crystal; symmetry; case; method; remark; surface energy σ [J/m²]
TiMo2Au; P42/mmc, No. 131; (112) slab; r2SCAN; -; 2.3
Co4SiSb2; P63/mmc, No. 194; (10-16) slab; r2SCAN; -; 1.4
ordered AcAs0.25P0.75; Pm-3m, No. 221; (310) slab; r2SCAN+rVV10; -; 1.0
Ba4Mn3Hf(PO4)8; C2/m, No. 12; (201) slab; r2SCAN+U; may be polar; 0.8
chalcopyrite ZnGeN2; -; (116) slab; r2SCAN; may be polar; 2.4
Cs2AgCrTe4; Fddd, No. 70; (013) slab; r2SCAN+rVV10; perhaps lowered by a distortion; 0.2
calcite-type ScBO3; R-3c; (10-14) surface; r2SCAN; -; 1.0
Ca24Sn3XeO32; P4/mmm, No. 123; (110) slab; r2SCAN; -; 1.4
Ni5PtZn2; I4/mmm, No. 139; (100) slab; r2SCAN+rVV10; -; 2.3
Sc3HfOs8; P3m1, No. 156; (10-12) slab; r2SCAN; -; 2.6
La3CuO; Cmcm, No. 63; (130) slab; r2SCAN; -; 0.8
SrLaMgTaO6; Pc, No. 7; (011) slab; r2SCAN; -; 1.5
Rb2Zr2Nb5O10; I4/mmm, No. 139; (001) slab; r2SCAN; -; 0.2
TbCoGe2; Cmcm, No. 63; (151) slab, nonmagnetic calculation; r2SCAN; -; 1.4
Hf5NbC6; P3112, No. 151; (10-11) slab; r2SCAN; -; 3.5
Na3Al13Te20; R3; (10-10) surface; r2SCAN+rVV10; -; 0.3